Computed values

According to B2GP-PLYP-D3(BJ)//ωB97X-D3(BJ), the gas-phase dissociation BiF3 → BiF2 + F (remark: not checked against measurements) has a bond dissociation energy at 0 K of 4.38 eV. According to CCSD(T)//ωB97X-D3(BJ), the gas-phase dissociation NMe2 → MeN=CH2 + H (parent molecule: dimethylaminyl radical) (remark: not checked against measurements) has a bond dissociation energy at 0 K of 1.40 eV. At the r2SCAN-D4//ωB97X-D3(BJ) level, the gas-phase dissociation CoI(CO)3 → Co(CO)3 + I (remark: not checked against measurements; a ground state's spin is unsure) shows a bond dissociation energy at 0 K of 2.29 eV. At the ωB97M-V//ωB97X-D3(BJ) level, the reaction MoO2I2(g) → MoO2I(g) + I(g) (remark: not checked against measurements) shows a bond dissociation energy at 0 K of 2.66 eV. At the B2GP-PLYP-D3(BJ)//ωB97X-D3(BJ) level, the gas-phase fragmentation of Mn(OH) into atomic manganese and OH (remark: not checked against measurements) shows a bond dissociation energy at 0 K of 3.21 eV. According to ωB97M-V//ωB97X-D3(BJ), the gas-phase dissociation TaEt → Ta + C2H5 (remark: not checked against measurements; an atom's spin-orbit lowering may be too small) has a bond dissociation energy at 0 K of 2.26 eV. At the CCSD(T)//ωB97X-D3(BJ) level, the gas-phase dissociation Mo(O)H → MoO + H (remark: not checked against measurements; some of this molecule's thresholds have a large triples correction) shows a bond dissociation energy at 0 K of 2.97 eV. At the ωB97M-V//ωB97X-D3(BJ) level, the gas-phase dissociation n-C4F9 → 1-C4F8 + F (parent molecule: nonafluorobutyl radical) (remark: not checked against measurements) shows a bond dissociation energy at 0 K of 2.43 eV. At the B2GP-PLYP-D3(BJ)//ωB97X-D3(BJ) level, the gas-phase dissociation AlCl2(hfac) → AlCl2 + hfac (hfac: hexafluoroacetylacetonato) (remark: not checked against measurements) shows a bond dissociation energy at 0 K of 6.07 eV. At the CCSD(T)//ωB97X-D3(BJ) level, the gas-phase dissociation SiMe3I → SiMe2I + CH3 (remark: not checked against measurements) shows a bond dissociation energy at 0 K of 3.87 eV. At the CCSD(T)//ωB97X-D3(BJ) level, the gas-phase dissociation TiCpCl2 → TiCl2 + Cp (remark: not checked against measurements) shows a bond dissociation energy at 0 K of 4.29 eV. At the CCSD(T)//ωB97X-D3(BJ) level, the gas-phase dissociation tBuNHNH2 → NHtBu + NH2 (parent molecule: tert-butylhydrazine) (remark: not checked against measurements) shows a bond dissociation energy at 0 K of 2.68 eV. At the B2GP-PLYP-D3(BJ)//ωB97X-D3(BJ) level, the gas-phase dissociation MoO2Cl2(py) → MoO2Cl(py) + Cl (py: pyridine) (remark: not checked against measurements) shows a bond dissociation energy at 0 K of 3.52 eV. According to PBE0-D3(BJ)//ωB97X-D3(BJ), the gas-phase dissociation C2F2 → C2F + F (parent molecule: difluoroacetylene) (remark: not checked against measurements) has a bond dissociation energy at 0 K of 5.38 eV. At the PBE0-D3(BJ)//ωB97X-D3(BJ) level, the gas-phase dissociation AlMe2(hfac) → AlMe(hfac) + CH3 (hfac: hexafluoroacetylacetonato) (remark: not checked against measurements) shows a bond dissociation energy at 0 K of 2.51 eV. According to CCSD(T)//ωB97X-D3(BJ), the reaction TeOBr(g) → TeBr(g) + O(g) (remark: not checked against measurements) has a bond dissociation energy at 0 K of 3.55 eV. At the ωB97M-V//ωB97X-D3(BJ) level, the gas-phase dissociation BMe(OMe) → B(OMe) + CH3 (remark: not checked against measurements) shows a bond dissociation energy at 0 K of 2.28 eV. At the CCSD(T)//ωB97X-D3(BJ) level, the gas-phase dissociation Ta(OMe)2 → Ta(OMe) + OCH3 (remark: not checked against measurements; a ground state's spin is unsure; spin-contaminated) shows a bond dissociation energy at 0 K of 5.47 eV. According to B2GP-PLYP-D3(BJ)//ωB97X-D3(BJ), the reaction TiOF(g) → TiF(g) + O(g) (remark: not checked against measurements) has a bond dissociation energy at 0 K of 6.95 eV. According to ωB97M-V//ωB97X-D3(BJ), the gas-phase dissociation HfF4(OMe2) → HfF3(OMe2) + F (remark: not checked against measurements) has a bond dissociation energy at 0 K of 7.05 eV. According to PBE0-D3(BJ)//ωB97X-D3(BJ), the SiH + SiH3O dissociation channel of the isolated SiH(OSiH3) molecule (remark: not checked against measurements) has a bond dissociation energy at 0 K of 5.07 eV. According to CCSD(T)//ωB97X-D3(BJ), the reaction HNO(g) → NO(g) + H(g) (remark: not checked against measurements) has a bond dissociation energy at 0 K of 2.00 eV. At the B2GP-PLYP-D3(BJ)//ωB97X-D3(BJ) level, the reaction CFBr3(g) → CFBr2(g) + Br(g) (remark: not checked against measurements) shows a bond dissociation energy at 0 K of 2.45 eV. At the PBE0-D3(BJ)//ωB97X-D3(BJ) level, the reaction GeHBr2(g) → GeHBr(g) + Br(g) (remark: not checked against measurements) shows a bond dissociation energy at 0 K of 2.16 eV. According to CCSD(T)//ωB97X-D3(BJ), the gas-phase dissociation YMe2 → YMe + CH3 (remark: not checked against measurements) has a bond dissociation energy at 0 K of 2.24 eV. At the B2GP-PLYP-D3(BJ)//ωB97X-D3(BJ) level, the gas-phase dissociation MoCl4(OH) → MoCl4 + OH (remark: not checked against measurements) shows a bond dissociation energy at 0 K of 2.62 eV. At the B2GP-PLYP-D3(BJ)//ωB97X-D3(BJ) level, the dissociation of gaseous CF3CH=CF2 into CF3CHCF and F (parent molecule: 1,1,3,3,3-pentafluoropropene) (remark: not checked against measurements) shows a bond dissociation energy at 0 K of 5.41 eV. At the CCSD(T)//ωB97X-D3(BJ) level, the Nb(NH2) + NH2 dissociation channel of the isolated Nb(NH2)2 molecule (remark: not checked against measurements) shows a bond dissociation energy at 0 K of 4.08 eV. According to r2SCAN-D4//ωB97X-D3(BJ), the reaction BiOCl(g) → BiCl(g) + O(g) (remark: not checked against measurements) has a bond dissociation energy at 0 K of 3.49 eV. According to B2GP-PLYP-D3(BJ)//ωB97X-D3(BJ), the gas-phase dissociation SeCl(NH2) → SeCl + NH2 (remark: not checked against measurements) has a bond dissociation energy at 0 K of 2.55 eV. At the B2GP-PLYP-D3(BJ)//ωB97X-D3(BJ) level, the gas-phase dissociation Ru(allyl)Br(CO)2 → Ru(allyl)(CO)2 + Br (remark: not checked against measurements) shows a bond dissociation energy at 0 K of 2.69 eV. According to ωB97M-V//ωB97X-D3(BJ), the gas-phase dissociation Zr(CH2tBu)Cl3 → ZrCl3 + CH2tBu (remark: not checked against measurements) has a bond dissociation energy at 0 K of 2.90 eV.